Computed values

Within r²SCAN-D4//ωB97X-D3(BJ), gaseous MoH4⁻ (quartet, anion of: molybdenum tetrahydride) is found to have a doublet-state electronic energy with respect to the quartet state of 0.54 eV. Within rev-vdW-DF2//r²SCAN+rVV10, the reaction Sn* + F* + H2(g) → SnH* + HF(g) at a top Sn atom (originally bonded to 6 F) on SnF4(001) (1.65 nm² cell) (remark: not checked against measurements; a state may be metastable) is found to have a ΔE_uptake of the ligand of 0.08 eV. A Ga atom (bonded to 4 O; 2.80 Å from the defect) at interstitial H (charge -1; as a hydroxyl; nearest metals Ga at 2.4 Å, In at 2.6 Å, In at 2.6 Å, Ga at 2.8 Å and In at 2.9 Å) in amorphous In-Ga oxide (In:Ga = 2:1) was studied in r²SCAN (remark: such values missed their lab check; a learned potential made the glass; metals trap two of the electrons, and in HSE06 such forms are almost never as stable as charge +1), where its quadrupole interaction constant C_Q of the ⁷¹Ga nucleus equals 16.4 MHz and its quadrupolar asymmetry parameter ηQ equals 0.79. Within ωB97M-V//r²SCAN+rVV10, the ligand transfer F* + SiCl2(CH3)2 → Cl* + SiFCl(CH3)2, which hands Cl to a top Y atom (originally bonded to 3 O and 3 F) on F-covered bixbyite Y₂O₃(111) with 3.1 F atoms per nm² (1.94 nm² cell) (remark: r2SCAN+rVV10 missed its lab check on barriers) is found to have an activation energy Ea, referenced to the adsorbed state of 1.12 eV, an energy of the TS referenced to the separated reactants of 0.32 eV, a reverse activation barrier relative to the adsorbed products of 1.72 eV and an overall barrier height with desorption, max(Ej − Ei) for state j after state i of 1.12 eV. Within ωB97M-V//ωB97X-D3(BJ), gaseous C2H3 (name: vinyl radical) is found to have an E(cation, optimized) − E(cation, neutral geometry) of -0.92 eV and an energy change of the anion on relaxation from the neutral geometry of -0.52 eV. Within PBE0-D3(BJ)/SMD//B3LYP-D4, the aqueous cleavage of the Si-O bond of Si(CH3)3-OSi(OH)3 (a cluster model of a silylated oxide or low-k film) by HO2⁻ (keeping its O-O bond) (3 further explicit waters, etchant at 1 mol/L, associative path) (remark: this method missed its lab check) is found to have a Gibbs energy of activation at 25 °C taken as the largest increase from the reactants or any preceding minimum of 87.2 kJ mol⁻¹ and a log10 k (Eyring, per bond, k in s⁻¹, 25 °C, 1 M etchant) of -2.5. The (Oᵢ–Si_Hf) defect complex in ordered Hf₀.₅Zr₀.₅O₂ in Pc, No. 7 (polar orthorhombic phase, Hf and Zr in alternate (001) planes, charge 0, C1 symmetry, local vibrational mode: the only one, mainly a stretch of O-O) was studied in HSE06 at r²SCAN's lattice (remark: its lab check passed, but had no case like this; the structure may be metastable in r2SCAN), where its ω_harm equals 1109 cm^-1. Within TASK on r²SCAN geometries, 4H-SiC (P63mc) with P on 2.78% of the C sites (1.3×10²¹ cm⁻³) (periodic array of neutral dopants, site beside 4 Si (hexagonal), at the undoped r2SCAN lattice, site symmetry 3m, no spin-orbit coupling) (remark: not checked against measurements; another form is close in energy, and other methods may prefer it) is found to have a number of free electrons per dopant atom of 1. The (Hᵢ–V_Mg) defect complex in periclase (magnesium oxide) (charge +1, spin 1, about Cs symmetry) was studied in DD-PBE0 on HSE06 geometries (remark: HSE06, which gave the structure, may spread the hole too far), where its total spin population on the H atoms equals 0.00 electrons, its total spin population on the Mg atoms equals -0.03 electrons and its total spin population on the O atoms equals 2.04 electrons. (diisopropylamino)silane adsorbed on SiOCH model surface of methylated a-SiO₂ (2.8 Si-CH₃/nm², 1.4 OH/nm²) (1.45 nm² cell, gas at 10 Pa) was studied in transition-state theory on ωB97M-V//r²SCAN+rVV10 (remark: not checked against measurements; one patch of a glass that a learned potential made; the slab may have a lower form), where its log10(equilibrium coverage) of the molecularly adsorbed species at 250 °C, as a fraction of sites and with reactions neglected equals -7.7. SrCu₂Ga in R3̄m, No. 166 was studied in LAK (remark: not checked against measurements), where its specific Sharvin conductance, (0001) plane equals 0.222 ×10¹⁵ S/m², its specific Sharvin conductance, (101̄0) plane equals 0.729 ×10¹⁵ S/m², its specific Sharvin conductance, (112̄0) plane equals 0.715 ×10¹⁵ S/m², its specific Sharvin conductance, (101̄1) plane equals 0.710 ×10¹⁵ S/m² and its average Sharvin conductance per unit area over all plane orientations equals 0.598 ×10¹⁵ S/m². Within r²SCAN ΔSCF on r²SCAN+rVV10 geometries, a surface Mo atom (bonded to 2 O and 10 Mo, and to C of the adsorbate; 1.1 Å below the adsorbate-free surface's top heavy atom) beside reacted GaMe3 (split into C2H6Ga (on O) and CH3 (on Mo)) on Mo(110), with half a layer of O in threefold hollows (2×1) (coverage 0.89 per nm²) (remark: its lab check passed, but had no case like this; other products may be lower) is found to have a Mo 3d5/2 core-level binding energy relative to EF (calibrated against one experimental peak) of 228.36 eV, a Mo 3d5/2 binding energy shift relative to the substrate peak of 0.46 eV, an initial-state term of ΔEB(Mo 3d5/2) relative to the substrate line of 0.58 eV and a final-state contribution to the Mo 3d5/2 core-level shift relative to the substrate peak of -0.12 eV. Within RPBE//rev-vdW-DF2, the reaction BC* → B* + C* on Si-terminated C54-TiSi2(111) (remark: not checked against measurements; the surface itself rearranges) is found to have a ΔE_rxn (species adsorbed separately) of 0.44 eV. a shorted Hf₀.₅Zr₀.₅O₂-based FeCAP (Pca21 phase, (111) orientation) with Rh(111) electrodes (6 cation planes thick, ordered alloy, fcc Rh strained to fit the film, abrupt single-domain model, polarization counted from cubic fluorite, polarized from bottom to top, with one O vacancy in the outermost layer at the top interface, one per 45 Å², neutral cell, planes counted from the interface that the polarization points away from) was studied in r²SCAN+rVV10 (remark: not checked against measurements), where its average Bader charge of the cations in cation plane 1 equals 2.59 e, its average Bader charge of the cations in cation plane 2 equals 2.67 e, its average Bader charge of the cations in cation plane 3 equals 2.67 e, its average Bader charge of the cations in cation plane 4 equals 2.67 e, its average Bader charge of the cations in cation plane 5 equals 2.67 e and its average Bader charge of the cations in cation plane 6 equals 2.46 e. Interstitial Al in ZrO2 in Pca21 was studied in r²SCAN, where its d_min(Al–O), q = +3 equals 1.81 angstrom, its d_min(Al–O), q = +1 equals 1.79 angstrom, its d_min(Al–O), q = 0 equals 1.81 angstrom and its d_min(Al–O), q = -1 equals 1.82 angstrom. O_i in a-In-Ga-O (In:Ga = 1:1) (at a site where it rests at charge 0 as a peroxide ion, with O bonded to Ga at 1.92 Å, Ga at 2.08 Å, In at 2.56 Å, and O bonded to Ga at 2.07 Å, In at 2.12 Å, Fermi level at the conduction band minimum, against ½O2) was studied in HISS (remark: a learned potential made the glass; not checked against measurements, and a related check on crystals missed; a single hole may be bound too weakly; one site in one model), where its defect formation energy, q = -1 equals 0.23 eV. gaseous TeCl(NH2) (name: amidochlorotellurium) was studied in ωB97M-V//ωB97X-D3(BJ), where its E(cation, optimized) − E(cation, neutral geometry) equals -0.21 eV and its energy change of the anion on relaxation from the neutral geometry equals -1.30 eV. the gas-phase dissociative ionization e⁻ + MoO2Cl2(py) → MoOCl2(py)⁺ + O + 2 e⁻ (py: pyridine) was studied in ωB97M-V//ωB97X-D3(BJ) (remark: not checked against measurements), where its thermochemical threshold Eth(0 K) equals 12.34 eV. The (Cᵢ–Ga_Si) defect complex in diamond cubic silicon (charge 0, C2v symmetry, local vibrational mode: the 2nd highest of 2, mainly a stretch of Ga-C) was studied in r²SCAN, where its ω_harm equals 672 cm^-1, its harmonic wavenumber for a supercell of 64 lattice sites with single-k-point sampling equals 661 cm^-1 and its harmonic LVM frequency (defect carbon as ¹³C instead of ¹²C) equals 649 cm^-1. The reaction NH3(g) → N(surface) + 3/2 H2(g) on Ir(111) + 3.9 N/nm² (adsorbed on the bare surface) (0.76 nm² cell) was studied in RPBE//r²SCAN+rVV10 (remark: r2SCAN+rVV10 missed its lab check), where its mean reaction energy between zero coverage and this coverage equals 1.06 eV. wz-GaN:Mg,Zr with 12.5% Mg and 12.5% Zr as percentages of all cation sites (stress-free, one quasi-random Ga36Mg6Zr6N48 cell) was studied in LDA (remark: not checked against measurements), where its static dielectric constant in the c-plane, strain-clamped equals 10.69 and its κ33 (static, fixed strain) equals 13.76. Within HSE06 ΔSCF on r²SCAN geometries, the (O_C–N_C) defect complex in diamond (carbon) (charge -1, atom: O with 2 C at 1.37 Å, part of the defect) (remark: such values missed their lab check) is found to have an O 1s core-level binding energy shift relative to interstitial O in charge state 0 of -1.34 eV. Within rev-vdW-DF2, the reaction Ru(tmm)(CO)3* → Ru(CO)3* + tmm* on Al-terminated RuAl(100) (tmm: trimethylenemethane) (remark: DFT didn't follow the whole path) is found to have a TS Ru···C distance (bond cleavage) of 2.21 angstrom, a ν‡ (magnitude of the imaginary frequency, fixed slab) of 38 cm^-1, a q_ads(TS), net Bader charge of -1.91 e and a ZPE correction to the forward barrier of -0.03 eV. the RuOF₄ + Zn → RuOF₃ + ZnF reaction with all species adsorbed on Ru(0001) was studied in optB88-vdW//rev-vdW-DF2 (remark: the same calculation in rev-vdW-DF2 missed its lab check; the saddle is only one stage's, and another may be higher; DFT didn't follow the whole path; the top lies below the separated reactants or products), where its E_act vs. separately adsorbed reactants equals -0.05 eV. the reaction AlH3(N(CH3)3)* → AlH2(N(CH3)3)* + H* on Al-terminated θ-CuAl2(001) precovered with 8.2 Cl per nm² (1.46 nm² cell) was studied in rev-vdW-DF2 (remark: the saddle has no imaginary mode on a rigid slab; the surface itself rearranges; the layer rearranges into a higher form than its reference, and a lower one may exist), where its TS Al···H distance (bond cleavage) equals 2.74 angstrom, its q_ads(TS), net Bader charge equals 0.01 e and its ZPE correction to the forward barrier equals -0.06 eV. Within harmonic transition-state theory on r²SCAN+rVV10//rev-vdW-DF2, the CH₃N(CH₃)CHO + O → CH₃N(CH₃)CO + OH reaction with all species adsorbed on Cu(111) (remark: the same calculation in rev-vdW-DF2 missed its lab check on barriers) is found to have a log10(kf/s⁻¹) at 200 °C, per site at unit coverages of 6.1, a log10(kf/s⁻¹) at 300 °C, per site at unit coverages of 7.3, a log10(kf/s⁻¹) at 400 °C, per site at unit coverages of 8.1 and a log10 kb (s⁻¹ per site, unit coverages) at 300 °C of 4.3. Within scalar-relativistic ωB97M-V, a single gas-phase pair of neutral Zn and Cd atoms (lowest electronic state found, relative to the separate atoms) (remark: not checked against measurements) is found to have an interaction energy ΔE_int at 0.35 Å of 6008.3 eV, an interaction energy ΔE_int at 0.4 Å of 4191.9 eV, an interaction energy ΔE_int at 0.45 Å of 3026.4 eV, an interaction energy ΔE_int at 0.5 Å of 2163.7 eV, an interaction energy ΔE_int at 0.6 Å of 1146.4 eV and an interaction energy ΔE_int at 0.7 Å of 661.6 eV. the gas-phase dissociative electron attachment e⁻ + CF3CH2 → CH2=CF2 + F⁻ (parent molecule: 2,2,2-trifluoroethyl radical) was studied in B2GP-PLYP-D3(BJ)//ωB97X-D3(BJ) (remark: not checked against measurements), where its thermochemical threshold Eth(0 K) equals -0.75 eV. Within r²SCAN, vanadium substituting for calcium in fluorite calcium fluoride is found to have a d_min(V–F), q = +3 of 1.84 angstrom, a distance of the V atom from the lattice site, charge +3 of 0.01 angstrom, a d_min(V–F), q = +2 of 1.97 angstrom, a distance of the V atom from the lattice site, charge +2 of 0.01 angstrom, a d_min(V–F), q = 0 of 2.18 angstrom and a distance of the V atom from the lattice site, charge 0 of 0.00 angstrom. Within HSE06, O interstitial defect near the interface between SiO₂ and the underlying Si₃N₄ (2.9 Å into the amorphous Si3N4 from interface 1, bonded to 2 Si at charge +1, bonded to 2 Si at charge -2) (remark: one site in one model) is found to have a total spin magnetic moment (q = 0) of 0.00 μB, a shortest bond length of the O atom, to Si, charge state 0 of 1.613 angstrom and an IAO atomic charge of O for the defect in charge state 0 of -0.90 e. GaN, layered hexagonal, buckling suppressed by constraint, Gd dopant on 8.33% of cation sites (clamped to the wurtzite phase's (0001) plane at -2% biaxial strain, one quasi-random Ga44Gd4N48 cell) was studied in LDA (remark: the same calculation in HSE06 missed its lab check; 4f levels left out), where its computed bandgap (counting any defect levels) equals 1.8 eV. V_Si near SiO₂/4H-SiC on the polar (0001) and (000-1) faces (5.8 Å into the 4H-SiC from interface 1, the Si face, (0001), of 4H-SiC against SiO2, at a site bonded to 4 C) was studied in TASK (remark: one site in one model; the defect moves or rebonds away from this site; the same calculation in HSE06 missed its lab check), where its effective U for charge state +1 equals 0.68 eV, its effective U for charge state 0 equals -0.34 eV and its effective U for charge state -1 equals 0.54 eV.